Calculated properties

When thulium manganese silicide (TmMn4Si2) [Cmmm, #65] is calculated with r²SCAN, the shear modulus is 81 GPa and the Young's modulus is 193 GPa.

When manganese aluminum boride (MnAlB) [C2/m, #12] is calculated with r²SCAN, the shear modulus is 133 GPa and the Young's modulus is 305 GPa.